Computed values

vacuum-separated Hf0.5Zr0.5O2 (011) slab containing 12 cation planes and constructed from the non-centrosymmetric orthorhombic structure (space group Pca2_1), [001] polar axis, Hf and Zr on alternating atomic planes, pristine surfaces identified by the unrelaxed slab's polarization / one-shot HSE06 on r²SCAN+rVV10 orbitals and geometries (remark: not checked against measurements) / energy of the crystal that it was cut from relative to the bulk monoclinic (P21/c) phase 66.1 meV per cation
non-crystalline In–Ga–Zn oxide with [In]:[Ga]:[Zn] = 1:4:1, In atom (bonded to 6 O; 3.79 Å from the defect) at interstitial H (charge -1; as H on metal; nearest metals In at 1.9 Å, In at 2.0 Å, Zn at 2.8 Å, In at 2.9 Å and Ga at 3.2 Å) / HSE06 on r²SCAN geometries (remark: such values missed their lab check, which had only other elements; a learned potential made the glass; usually not the lowest form at this charge) / quadrupole coupling C_Q of ¹¹⁵In -190 MHz
Sb substituting for Ga in free-standing monolayer GaS / HSE / most stable charge with Fermi level in mid gap 0.00 e / highest stable charge 2 e / lowest stable charge -1 e
clean Si(111)-2×2 with adatoms, reaction Ge2H6(g) → GeH3* + GeH3* (dissociative adsorption; GeH3 goes to the Si rest atom and GeH3 to the Si adatom) at an adatom and the nearest rest atom (bare Si and bare Si), 1.54 nm² cell / transition-state theory on HSE06-D3(BJ)//r²SCAN+rVV10 (remark: r2SCAN+rVV10 missed its lab check on barriers) / log10 of the rate constant of crossing the barrier in s⁻¹ (from the adsorbed state, 800 °C) 9.5 / log10 of the rate constant of crossing the barrier in s⁻¹ (from the adsorbed state, 1000 °C) 9.9
SiBr2Cl2 on Si-terminated TiSi(210) (b < c < a setting) / detailed balance with unit sticking on optB88-vdW//rev-vdW-DF2 (remark: the same calculation in rev-vdW-DF2 missed its lab check on binding energies) / log10 of the desorption rate constant in s⁻¹ (200 °C) 8.9 / log10 of the desorption rate constant in s⁻¹ (300 °C) 10.2 / log10 of the desorption rate constant in s⁻¹ (400 °C) 11.1
gallium nitride, Cd incorporated on the Ga sublattice (CdGa), ground-state structure at each charge state q / DD-r²SCAN (remark: not checked against measurements) / lowest principal value of the elastic dipole (positive if it expands the crystal) (charge 0) 8.4 eV / middle principal value of the elastic dipole (positive if it expands the crystal) (charge 0) 12.9 eV / highest principal value of the elastic dipole (positive if it expands the crystal) (charge 0) 12.9 eV
zinc oxide, Cr incorporated on the Zn sublattice (CrZn), charge +2, spin 1, about C3v symmetry, nucleus: Cr with 4 O at 1.78 to 1.79 Å, part of the defect and with the most spin / HSE (remark: not checked against measurements) / quadrupole coupling eQVzz/h of ⁵³Cr -0.29 MHz
BH3(ads) → BH2(ads) + H(ads) on Mo(110) at a Cl precoverage of 5.3 nm⁻², in-plane cell area 1.12 nm² / harmonic transition-state theory on RPBE//rev-vdW-DF2 (remark: any barrier to entering the layer is left out) / log10 of the reaction probability per collision from the gas (300 °C, if the layer doesn't block it) 0.0
aqueous half-reaction [MoF(OH)4(H2O)]⁻ + H⁺ + e⁻ ⇌ [MoF(OH)3(H2O)2]⁻ / ωB97M-V/C-PCM//B3LYP-D4 with no outer waters (remark: the same calculation in ωB97M-V/SMD missed its lab check) / standard reduction potential vs SHE -0.67 V
an N dangling bond (backed by three Ga) near the interface of Al2SiO5 on GaN(0001), 1.1 Å into the GaN from interface 2, the N face, (000-1), of GaN against Al2SiO5, total charge 0, reaction: N• + H2 → N-H + H / r²SCAN (remark: one path at one site in one model; a doubtful saddle; no saddle lies above both ends; the released atom ends up bonded, not free; not checked against measurements) / energy of the transition state relative to the neutral dangling bond alone and H2 in the gas 0.68 eV
amorphous Ta2O5 surface with an OH density of 4.7 nm⁻², HfCl4 adsorbed on a full inhibitor layer of ethanol (bound by EtOH + OH* → C2H5O* + H2O; 4.7 per nm²), supercell area 1.27 nm², p_gas = 10 Pa / transition-state theory on HSE06-D3(BJ)//r²SCAN+rVV10 (remark: not checked against measurements; one patch of a glass that a learned potential made; the slab has a lower form; with estimated vibrations) / log10 of the equilibrium fractional coverage by the intact molecule, ignoring reactions (250 °C) -8.0
the gas-phase ligand exchange NbBr5 + AlH3 → NbHBr4 + AlH2Br / PBE0-D3(BJ)//ωB97X-D3(BJ) (remark: not checked against measurements) / transition-state enthalpy at 298 K (relative to the separated reactants, singlet path, step 2 of 2) -115.1 kJ/mol
clean W(110) surface, reaction MoCl5 → MoCl5* (between the inhibitors) at a full inhibitor layer of C6H6 (bound by C6H6 → C6H5* + ½ H2; 2.7 per nm²), supercell area 1.48 nm², p_gas = 10 Pa / transition-state theory on r²SCAN+rVV10 (remark: not checked against measurements; each molecule is taken to wait as the bound ion; from a constrained structure, not a true saddle; the adsorbed precursor is ionized, so this holds only at about one per cell; the inhibitors move aside, over an unknown barrier; the product can fall back, so it assumes a further step that takes 1 s; the top may be a constrained point on the way into the layer; with estimated vibrations) / log10 of the net rate per site in s⁻¹, ignoring competing reactions (250 °C) 0.6 / log10 of the net rate per site in s⁻¹, ignoring competing reactions (400 °C) -0.1 / log10 of the net rate per site in s⁻¹, ignoring competing reactions (550 °C) -2.4
F-for-O substitution in the TiN(001)/a-Ta2O5/TiN(001) stack (excess O: 5.2 nm⁻²), amorphous Ta2O5 region, 10.6 Å away from the last atomic plane of the electrode at interface 1, bonded to 2×Ta, 8.6×10¹³ cm⁻² / LAK (remark: one site in one model) / charge state at the electrode's Fermi level 1 e / number of Bader electrons that the electrode gains from the defect 0.29 / Bader charge of the F atom -0.77 e
Ge(100)-(2×1), with one Cl on each dimer atom, etch step (*Ge)2(*GeCl)GeCl + MeOH(g) → (*Ge)2(*GeCl)Ge(OCH3) + HCl(g) (MeOH replacing Cl), 1.28 nm² cell / r²SCAN+rVV10 (remark: not checked against measurements) / adsorption energy before reaction (negative if bound) -0.40 eV / reaction energy (from the separated reactants to the separated products) 0.44 eV / reaction energy (from the separated reactants to the adsorbed products, before desorption) 0.17 eV / desorption energy of the gaseous product 0.26 eV
isolated neutral K–K atom pair, pair energy minus the sum of the isolated-atom energies, lowest state found / scalar-relativistic LDA (remark: not checked against measurements) / interaction energy (0.5 Å apart) 835.2 eV / interaction energy (0.6 Å apart) 511.2 eV / interaction energy (0.7 Å apart) 333.0 eV / interaction energy (0.8 Å apart) 214.7 eV / interaction energy (0.9 Å apart) 138.3 eV / interaction energy (1 Å apart) 92.89 eV
bixbyite indium(III) oxide [Ia-3], Li incorporated on the In sublattice (LiIn), charge -1, spin 1/2, on the In site with 6 O at a mean 2.19 Å, about C1 symmetry, nucleus: In with 6 O at 2.09 to 2.28 Å, 2.28 Å from the atom with the most spin / DD-PBE0 on HSE06 geometries (remark: this charge is never the stable one; the isotropic part lacks core polarization) / isotropic ¹¹⁵In hyperfine coupling a -55.7 MHz / axial ¹¹⁵In hyperfine coupling b (A∥ = a + 2b) -1.94 MHz
the asymmetric 22.6° grain boundary (13 -11 3)/(7 13 -9) (Σ13) in fcc Rh / GGA-PBEsol (remark: not checked against measurements) / grain boundary energy 1.46 J/m²
short-circuited Pt(001)/BaTiO3(001)/Pt(001) capacitor with a tetragonal P4mm film, 13 cation planes thick, ending in BaO, fcc Pt strained to fit the film, abrupt single-domain model / RPBE on r²SCAN+rVV10 geometries (remark: not checked against measurements) / out-of-plane electric field in the film (negative if it opposes the polarization) 1.5 MV/cm
4H-silicon carbide, H hopping between interstitial positions, path: the lowest for long-range travel within one plane, charge -1 / HSE (remark: a rival form or path lies close; not checked against measurements) / lowest principal value of the saddle's elastic dipole less the ground state's orientation average (positive if it expands the crystal) 0.8 eV / middle principal value of the saddle's elastic dipole less the ground state's orientation average (positive if it expands the crystal) 5.0 eV / highest principal value of the saddle's elastic dipole less the ground state's orientation average (positive if it expands the crystal) 5.4 eV
hafnia, O primary knock-on atom (PKA), monoclinic baddeleyite, a < b < c, β = 99°, PKA coordinated by 4 Hf, 192-atom supercell at 0 K, recoil direction about 3° from [001] and 50° from the direction to a bonded neighbor, impact parameter 0.2 Å to the O atom 2.6 Å ahead, single trajectory at a PKA energy of 20.6 eV / PBEsol on r²SCAN geometries (remark: not checked against measurements; may be off, as a trajectory didn't conserve energy well) / potential energy over the perfect crystal's (at the trajectory's highest frame) 15.36 eV
the gas-phase reaction Mo(O)Et4 → Mo(O)HEt3 + C2H4 / transition-state theory on CCSD(T)//ωB97M-V (remark: not checked against measurements) / log10 of the high-pressure rate constant in s⁻¹ (200 °C) 2.4 / log10 of the high-pressure rate constant in s⁻¹ (300 °C) 4.2 / log10 of the high-pressure rate constant in s⁻¹ (400 °C) 5.5
dissociative electron attachment to gas-phase LiF producing Li⁻ and F / CCSD(T)//ωB97X-D3(BJ) (remark: not checked against measurements) / thermochemical threshold energy at 0 K 5.29 eV
monoclinic ZrO2(-111) hydroxylated to 4.5 bridged OH groups/nm², O atom (bonded to C; one of 5 alike) of intact adsorbed Mo(CO)6, adsorbate coverage of 0.75 per nm² / PBEsol ΔSCF on r²SCAN+rVV10 geometries (remark: not checked against measurements) / core-level O 1s binding-energy shift (relative to O bonded to C in gaseous hexacarbonylmolybdenum) -0.63 eV